DFT results

We ran PBEsol ΔSCF on r2SCAN+rVV10 geometries on a C atom (in CH3; bonded to 3 H, and to 2 Ir of the surface) of reacted BMe3 (split into C2H6B (on Ir) and CH3 (on Ir)) on adsorbate-free Ir(111) (adsorbed at an areal density of 0.98/nm²) (remark: its lab check passed, but had no case like this; other products may be lower) and found that its C 1s binding energy (referenced to the Fermi level, calibrated to one measured line) is 284.10 eV.

When a C atom (in C5H7O; bonded to H and 2 C) of reacted acetylacetone (enol) (split into C5H7O (on Si) and OH (on Si)) on clean Si(100)-p(2×2) with buckled dimers (adsorbed at an areal density of 0.85/nm²) is calculated with PBEsol ΔSCF on r2SCAN+rVV10 geometries (remark: other products may be lower; less sure, as electrons probably drifted into a level that the hole pulls down), the BE(C 1s) relative to E$_{vac}$ of the surface prior to adsorption (single-line experimental calibration) is 289.54 eV.

We ran HSE06 ΔSCF on r2SCAN+rVV10 geometries on a C atom (in C2H4; bonded to 2 H and C, and to Si of the surface) of reacted C2H4 (inserted into a surface Si-O bond) on amorphous SiO2 with 4.1 OH per nm² (coverage 0.69 per nm²) (remark: its lab check passed, but had no case like this; one small patch, and a learned potential made the glass; the surface is metastable, as it has a lower form; other products may be lower) and found that its BE(C 1s) relative to E$_{vac}$ of the surface prior to adsorption (single-line experimental calibration) is 290.48 eV.

When a C atom (in CO; bonded to O, and to Ru of the surface) of reacted Cr(CO)6 (split into C5CrO5 (on Ru) and CO (on Ru)) on Ru(0001)-(2×2) with 0.25 ML of O in hcp sites (adsorbed at an areal density of 0.99/nm²) is calculated with r2SCAN ΔSCF on r2SCAN+rVV10 geometries (remark: its lab check passed, but had no case like this; other products may be lower), the C 1s binding energy (referenced to the Fermi level, calibrated to one measured line) is 285.60 eV.

When a C atom (bonded to H, N and 2 C; one of 2 alike) of intact adsorbed SiH3(NiPr2) on hydroxylated m-HfO$_2$(-111) with terminal and bridging OH coverages of 2.3 and 2.3 nm⁻² (adsorbed at an areal density of 0.76/nm²) is calculated with PBEsol ΔSCF on r2SCAN+rVV10 geometries (remark: its lab check passed, but had no case like this), the BE(C 1s) relative to E$_{vac}$ of the surface prior to adsorption (single-line experimental calibration) is 290.59 eV.

When a C atom (in C6H8Ru; bonded to H, 2 C and Ru; one of 4 alike) of reacted (benzene)(1,3-cyclohexadiene)ruthenium (split into C6H8Ru (on Mo and O) and C6H6 (with no bond to the surface)) on Mo(110)-(2×1)-O (θ = 1/2, 3-fold hollow sites) (adsorbed at an areal density of 0.89/nm²) is calculated with RPBE ΔSCF on r2SCAN+rVV10 geometries (remark: its lab check passed, but had no case like this; other products may be lower), the C 1s binding energy (referenced to the Fermi level, calibrated to one measured line) is 284.29 eV.

When a C atom (bonded to 3 H and Al; one of 2 alike) of intact adsorbed AlMe3 on adsorbate-free Cu(111) (adsorbed at an areal density of 1.14/nm²) is calculated with RPBE ΔSCF on r2SCAN+rVV10 geometries (remark: its lab check passed, but had no case like this), the C 1s binding energy (referenced to the Fermi level, calibrated to one measured line) is 282.96 eV.

We ran PBEsol ΔSCF on r2SCAN+rVV10 geometries on a C atom (bonded to 2 H and 2 C; one of 2 alike) of intact adsorbed BuOH on a-Al$_2$O$_3$ with OH coverage of 7.2 nm⁻² (adsorbed at an areal density of 0.90/nm²) (remark: one small patch, and a learned potential made the glass; the surface is metastable, as it has a lower form) and found that its BE(C 1s) relative to E$_{vac}$ of the surface prior to adsorption (single-line experimental calibration) is 290.35 eV.

We ran PBEsol ΔSCF on r2SCAN+rVV10 geometries on a C atom (bonded to 2 O and C, and to N of the surface) of intact adsorbed acetic acid on bare (0001) β-Si$_3$N$_4$ (adsorbed at an areal density of 0.67/nm²) (remark: its lab check passed, but had no case like this; the surface is metastable, as it has a lower form; at best metastable, as a reacted form is lower) and found that its BE(C 1s) relative to E$_{vac}$ of the surface prior to adsorption (single-line experimental calibration) is 294.54 eV.